DFT results

Crystal, Space group, System, Method, Remark, Result
SrPbSi2O6, P4/mmm, -, GGA-PBEsol, -, energy of formation -2.36 eV/atom
Hg3S2Te, P3m1, "(11-20) surface plane, 4.4 Å film", HSE, -, calculated band gap 2.02 eV
ordered Cd0.6Hg0.4S0.8Se0.2, R3m, -, MACE-MPA-0+D3(BJ) (machine-learned potential), -, shear modulus (Hill average) 12.15 GPa; Young's modulus (Hill average) 33.90 GPa; elastic constant C11 76.52 GPa; elastic constant C12 45.01 GPa; elastic constant C13 39.50 GPa; elastic constant C33 84.23 GPa
zinc telluride (ZnTe), -, "(10-10) thin film, about 7 Å thick", GGA-PBE, -, electron affinity 3.24 eV
Na3AsSe3, P213, "silicon replacing arsenic, 1 in 4", PBE+D3, doubtful, calculated widest gap near the Fermi level 0.674 eV
ordered GaSb0.25As0.75, P-43m, -, r²SCAN, -, Vickers hardness (empirical estimate) 6.532 GPa; longitudinal speed of sound in a polycrystal 4.817 km/s; transverse speed of sound in a polycrystal 2.841 km/s; elastic Debye temperature 323.9 K
Ni7Si4, P-6m2, -, rSCAN, -, energy of formation -0.45 eV/atom
PbSb2O6-type strontium metaantimonate, P-31m, "(11-20) surface plane, 8.0 Å film", HSE, -, electron affinity 4.85 eV
Na2Sb4O11, R-3c, "neutral oxygen vacancy (site 3 of 3), 34-atom cell", r2SCAN0, -, calculated widest gap near the Fermi level 2.841 eV; calculated gap between filled and empty levels 2.841 eV
TiLuSi, P4/nmm, "neutral silicon antisite on the titanium site, 24-atom cell", r2SCAN+D3(BJ), -, density of states within about 0.4 eV of the Fermi level 0.742 states/eV per atom
Al3PAs2, P3m1, -, r²SCAN, -, lattice constant a 3.967 Å; lattice constant c 9.718 Å
HfNbTe4, P-6m2, "neutral tellurium antisite on the niobium site, 24-atom cell", r2SCAN+rVV10, -, density of states within about 0.4 eV of the Fermi level 0.437 states/eV per atom
Ga2BSbP2, P1, -, LDA, -, density 5.019 g/cm³; mean distance to the nearest neighbour 2.149 Å; lattice constant a 6.337 Å; lattice constant b 6.469 Å; lattice constant c 6.496 Å; mean distance from P to its nearest neighbour 1.993 Å
TaRhTe2S2, -, sheet, GGA-PBE, -, calculated band gap 0.00 eV
InGaBi2, P3m1, -, PBE+D3, doubtful: it includes the strain energy of another functional's geometry, energy of formation 0.04 eV/atom
boron nitride (BN), -, "selenium replacing nitrogen in a sheet, 1 in 16", GGA-PBEsol, -, lattice constant a 2.506 Å; height between the outermost atoms 1.802 Å; mean distance from the doped site to its 3 nearest neighbours 2.050 Å; change in area per atom 0.117 %